{"compound": "CuGeAsS", "space_group": "R3m", "system": "(10-11) surface, ending in half a plane of S over Ge", "method": "DFT (r2SCAN)", "work function [eV]": 4.5}
{"compound": "Pt8Al21 (101) surface", "space_group": "#88", "system": "Al termination above PtAl3, Pt, Al, PtAl and 4 Al", "method": "DFT (r2SCAN)", "work function [eV]": 4.4}
{"compound": "alpha-PdSn2 (001) surface", "system": "Pd termination above 2 Sn", "method": "DFT (r2SCAN)", "work function [eV]": 4.2}
{"compound": "NiSbF (100) surface", "space_group": "#59", "system": "NiSbF termination above NiSbF", "method": "DFT (r2SCAN)", "work function [eV]": 4.8}
{"compound": "half-Heusler MnIrSb (111) surface", "space_group": "#216", "system": "Sb termination above Ir", "method": "DFT (r2SCAN)", "work function [eV]": 4.6}
{"compound": "SmRu2Ge2 (103) surface", "space_group": "#139", "system": "Ru termination above Ge", "method": "DFT (r2SCAN)", "work function [eV]": 4.2}
{"compound": "D022 HfGa3 (101) surface", "space_group": "#139", "system": "a half-occupied layer of Ga termination above Ga and Hf", "method": "DFT (r2SCAN)", "work function [eV]": 4.5}
{"compound": "ScCo2CP (100) surface", "space_group": "#63", "system": "ScCo2CP termination above ScCo2CP", "method": "DFT (r2SCAN)", "work function [eV]": 4.4}
{"compound": "3C-SiC", "space_group": "F-43m", "system": "(100) surface, ending in C over Si", "lab value": "SiC (3C, F-43m): work function 5.2 eV (300 K)", "method": "DFT (r2SCAN)", "work function [eV]": 4.8}
{"compound": "K6Na3AlSb4", "space_group": "P63/mmc", "system": "(0001) surface, ending in half a plane of Sb over 3 K", "method": "r²SCAN+rVV10", "work function [eV]": 2.4}
{"compound": "La3Pd2ZnIn3", "space_group": "P-62m", "system": "(10-10) surface, ending in half a plane of LaZnIn over In", "method": "DFT (r2SCAN)", "work function [eV]": 3.5}
{"compound": "Ti6CO3N2 (001) surface", "space_group": "#12", "system": "Ti termination above O, Ti and C", "method": "DFT (r2SCAN)", "work function [eV]": 3.6}
{"compound": "HfZr5N3 (130) surface", "space_group": "#65", "system": "HfZr2 termination above 3 N", "method": "DFT (r2SCAN)", "work function [eV]": 3.5}
{"compound": "ordered Hg0.2Cd0.8O (010) surface", "space_group": "#12", "system": "HgCd4O5 termination above HgCd4O5", "method": "DFT (r2SCAN)", "work function [eV]": 4.9}
{"compound": "Pr3Tl5", "space_group": "Cmcm", "system": "(001) surface, ending in half a plane of Tl over PrTl3", "method": "DFT (r2SCAN)", "work function [eV]": 3.8}
{"compound": "CrGa (02-21) surface", "space_group": "#166", "system": "Cr termination above Ga", "method": "DFT (r2SCAN)", "work function [eV]": 4.1}
{"compound": "CaZrRuO6 (0001) surface", "space_group": "#163", "system": "a half-occupied layer of Ca termination above 3 O", "method": "DFT (r2SCAN)", "work function [eV]": 6.6}
{"compound": "Sc2HfP3 (010) surface", "space_group": "#12", "system": "Sc2P2 termination above ScHfP2", "method": "DFT (r2SCAN)", "work function [eV]": 3.8}
{"compound": "La21Fe8C12Bi7 (100) surface", "space_group": "#225", "system": "2 C termination above 4 La", "method": "DFT (r2SCAN)", "work function [eV]": 2.7}
{"compound": "CaNiIn5", "space_group": "P4/mmm", "system": "(100) surface, ending in 3 In over CaNiIn2", "method": "DFT (r2SCAN)", "work function [eV]": 4.3}
{"compound": "Cs5Cd2Tl11 (010) surface", "space_group": "#38", "system": "a half-occupied layer of Cs termination above a half-occupied layer of Cs and 2 Tl", "method": "DFT (r2SCAN)", "work function [eV]": 1.7}
{"compound": "Y2Ni3RhGa4 (001) surface", "space_group": "#115", "system": "Ga termination above NiRh", "method": "DFT (r2SCAN)", "work function [eV]": 4.5}
{"compound": "rocksalt scandium monoselenide (110) surface", "space_group": "#225", "system": "a half-occupied layer of ScSe termination above ScSe", "method": "DFT (r2SCAN)", "work function [eV]": 2.9}
{"compound": "yttrium tetraboride (110) surface", "space_group": "#127", "system": "Y2B2 termination above B", "lab value": "YB4 (phase not stated): work function 3.45 eV (1890 K, effective work function, approximate, thermionic emission)", "method": "DFT (r2SCAN)", "work function [eV]": 2.9}